DFT results

When BaSmMn2O5 (space group P4/mmm) is calculated with DFT-HSE06, the volume is 13.3 Å³ per atom.